Computed values

Within PBEsol, a film with its surfaces parallel to the (110) planes of zirconium carbide (ZrC) (thickness ≈ 8 Å, Hf substituted for the outermost Zr) is found to have an electronic density of states near the Fermi level (within about 0.2 eV) of 0.491 states/eV per atom.
The (110) surface of Mo [Im-3m] (19.9 Å film) was studied in r2SCAN+D3(BJ)-ATM, where its electronic density of states near the Fermi level (within about 0.2 eV) equals 0.648 states/eV per atom.
Within rev-vdW-DF2, a nanosheet of NbSeTe [P-3m1] (3-layer) is found to have an electronic density of states near the Fermi level (within about 0.2 eV) of 0.989 states/eV per atom.
ordered Hf$_{0.5}$Zr$_{0.5}$C [R-3m] was studied in LDA, where its electronic density of states near the Fermi level (within about 0.2 eV) equals 0.150 states/eV per atom and its Fermi velocity averaged over the Fermi surface equals 5.909 10⁵ m/s.